Simulation summary

the reaction CH3OH* + O* → CH3O* + OH* on Ru(0001) | harmonic transition-state theory on optB88-vdW//rev-vdW-DF2 (remark: the same calculation in rev-vdW-DF2 missed its lab check on barriers) | log10 of the forward rate constant in s⁻¹ (200 °C, per site at unit coverages): 8.6 | log10 of the forward rate constant in s⁻¹ (300 °C, per site at unit coverages): 9.3 | log10 of the forward rate constant in s⁻¹ (400 °C, per site at unit coverages): 9.7 | log10 of the backward rate constant in s⁻¹ (300 °C, per site at unit coverages): 9.8
H₂* → 2 H* on Mo(321) | harmonic transition-state theory on rev-vdW-DF2 (remark: this method missed its lab check on barriers; it probably has a faster way to split) | log10 of the forward rate constant in s⁻¹ (200 °C): 13.0 | log10 of the forward rate constant in s⁻¹ (300 °C): 13.1 | log10 of the forward rate constant in s⁻¹ (400 °C): 13.1 | log10 of the backward rate constant in s⁻¹ (300 °C, per site at unit coverages): 3.8 | log10 of the reaction probability per collision from the gas (300 °C): 0.0